Calculated properties

## amorphous indium gallium zinc oxide with an atomic ratio of In:Ga:Zn = 5:1:3, In atom (bonded to 5 O; to 6 O without the defect; 2.05 Å from the defect) at an O vacancy (charge 0; the missing O was bonded to 2 In and 2 Zn; nearest metals Zn at 1.5 Å, In at 1.9 Å, In at 2.0 Å, Zn at 2.9 Å and Zn at 3.5 Å)
r2SCAN meta-GGA results
remark: not checked against measurements; a learned potential made the glass; the structure isn't a minimum in HSE06; with the core hole its sign may differ
initial-state In 1s core-level binding energy shift relative to the In average in the defect-free film: 0.23 eV
initial-state In 1s core-level binding energy shift relative to the same atom in the defect-free structure: 0.44 eV

## gallium arsenide (GaAs), point defect Zn_i, q = +1, S = 1/2, n_def = 1 × 10²⁰ cm⁻³, no scattering by free electrons or holes
HSE06 (partly with r2SCAN force constants) + T-matrix and Boltzmann transport results
remark: the same calculation in r2SCAN missed its lab check on dopants that give free carriers; the defect's scattering is probably a little low; leaves out scattering by the defect's spin or reorientation; from a small supercell, whose images affect the defect strongly
lattice thermal conductivity κL at 300 K with the defect modeled as a massless force-constant perturbation: 33.0 W/mK